Simulation summary

Task: estimate the r2SCAN+rVV10 result for the reaction MoOF4 → MoOF3* + F* at a full inhibitor layer of butanethiol (bound by BuSH → C4H9S* + ½ H2; 5.9 per nm²) on bare Mo(110) (1.54 nm² cell) (remark: not checked against measurements; the inhibitors move aside, over an unknown barrier).
Answer: ΔEr for forming the adsorbed products from the non-interacting reactants -1.65 eV

Q: What does r2SCAN+rVV10//rev-vdW-DF2 give for CH₄* → CH₃* + H* on Rh(111) at a CH₃ precoverage of 6.0 nm⁻² (supercell area of 1.01 nm²) (remark: not checked against measurements; the search may have missed a lower arrangement of the layer; the slab's lower magnetic state isn't used)?
A: The energy of reaction with all species adsorbed separately is 0.08 eV.

Task: estimate the RPBE//rev-vdW-DF2 result for C6* (chain) → 2 CCC* on Ru(101̄5) (chain-C6: a chain of bare carbon atoms) (remark: not checked against measurements).
Answer: energy of reaction with all species adsorbed separately -0.07 eV

Q: What does r2SCAN+rVV10 give for the reaction [C6H4N3]* + HfCp(NMe2)3 → NMe2* + [C6H4N3]Hf(C5H5)(NMe2)2 (HfCp(NMe2)3 = (cyclopentadienyl)tris(dimethylamido)hafnium) at a full inhibitor layer of benzotriazole (bound by benzotriazole + OH* → C6H4N3* + H2O; 2.1 per nm²), less one molecule per cell, on amorphous SiO₂ with 4.1 OH/nm² (surface cell area 1.45 nm²) (remark: not checked against measurements; one patch of a glass that a learned potential made; the reference layer relaxed to a lower form; the slab has a lower form)?
A: The ΔEr for forming the adsorbed products from the non-interacting reactants is -1.40 eV and the energy of the separated products relative to the separated reactants is -0.42 eV.